Task: estimate the DFT-HSE06 result for the (11$\bar{2}$0) surface of BaSrNCl (R3m, No. 160) (15.7 Å thick layer).
Answer: average nearest-neighbor distance 2.633 Å, vertical distance between the film's topmost and bottommost nuclei 14.41 Å and minimum atomic pair distance r$_{min}$ 2.386 Å

Task: estimate the rMS-RPBEl result for the (110) surface of ordered Ag$_2$Te$_{0.5}$Se$_{2.5}$ (I4/m, No. 87) (12.3 Å thick layer) (remark: doubtful: it includes the strain energy of another functional's geometry).
Answer: surface energy γ 0.21 J/m2

Q: What does DFT (LDA) give for the (110) surface of C54 titanium disilicide (Fddd, No. 70) (6.2 Å thick layer)?
A: The mean density of states in a window of roughly ±0.2 eV centred on E$_F$ is 0.503 states/eV per atom.

Task: estimate the DFT-r2SCAN result for a neutral U vacancy in CsUAgSe3 (Cmcm) (36-atom cell, from the pure elements) (remark: doubtful: it includes the strain energy of another functional's geometry).
Answer: E$_f$ 5.08 eV

Q: What does DFT (LDA) give for a Cd-on-Ti substitution in Ti$_3$InN (R$\bar{3}$m, No. 166) (on 1 of 21 sublattice sites) (remark: doubtful: it includes the strain energy of another functional's geometry)?
A: The substitution energy E$_{sub}$ is 2.94 eV.

Task: estimate the mBEEF result for the (110) surface of CdSnBi$_2$ (I$\bar{4}$2d, No. 122) (4.7 Å thick layer).
Answer: E$_{vac}$ − E$_{CBM}$ 4.30 eV

Task: estimate the PBEsol+D3(BJ) result for the (010) surface of α-lithium azide (11.5 Å thick layer) (remark: doubtful: it includes the strain energy of another functional's geometry).
Answer: surface energy γ 0.44 J/m2

Q: What does DFT-PBEsol give for a neutral Y-on-Cu antisite in YNiCu (Pmma) (24-atom cell, from the pure elements)?
A: The E$_f$ is 1.25 eV.

Task: estimate the r2SCAN+SOC result for La$_2$WMoC$_3$ (Cm, No. 8) (remark: doubtful: it includes the strain energy of another functional's geometry).
Answer: formation energy from the elements -0.30 eV atom⁻¹

Q: What does DFT-PBEsol give for a thin (110)-oriented layer of Co$_4$Cu (approximately 12 Å thick, {210} in cubic notation, with nickel replacing the outermost cobalt)?
A: The mean density of states in a window of roughly ±0.2 eV centred on E$_F$ is 1.099 states/eV per atom, the spin polarisation of the electronic states near the Fermi level is -69.25 % and the largest local magnetic moment (spin contribution) is 1.805 Bohr magnetons.

Task: estimate the HISS result for the (101) surface of Hf5Ru4Co (P4/mmm) (12.5 Å film) (remark: doubtful: it includes the strain energy of another functional's geometry).
Answer: surface energy γ 2.93 J/m2

Task: estimate the DFT-HSE06 result for a (110) film of Ru3PtGeSi3 (about 11 Å thick, with Ga for the outermost Si).
Answer: calculated energy gap 0.00 eV

Q: What does DFT-PBEsol give for a neutral Ti vacancy in TiAuIn2 (P4/mmm) (32-atom cell, from the pure elements)?
A: The E$_f$ is 0.94 eV.

Q: What does PET-MAD-S 1.6 (machine-learned potential) give for Cu$_2$GeSe$_2$Te (Imm2, No. 44)?
A: The average volume per atom is 23.2 Å^3/atom.

Task: estimate the DFT-HSE06 result for SrCa$_2$Zn$_2$ (Cmmm, No. 65) (remark: doubtful: it includes the strain energy of another functional's geometry).
Answer: formation energy from the elements -0.16 eV atom⁻¹

Task: estimate the DFT-r2SCAN result for the (100) surface of HfCuSi$_2$ (P4/nmm, No. 129) (7.3 Å thick layer).
Answer: average nearest-neighbor distance 2.441 Å, vertical distance between the film's topmost and bottommost nuclei 5.738 Å and minimum atomic pair distance r$_{min}$ 2.248 Å